Task: estimate the r2SCAN meta-GGA result for a (110)-oriented surface of BaCuSi in P2₁3 (terminated by 2 Ba over BaCuSi).
Answer: work function 1.93 eV

Q: What does r2SCAN meta-GGA give for Al on Zr's site next to Sc on Hf's site in HfZrO4 in Pc (an ordered alloy) (remark: Al_Zr–Sc_Hf can rearrange into a lower defect)?
A: The metastable charge-state transition level (1−/2−) referenced to the VBM is 0.59 eV.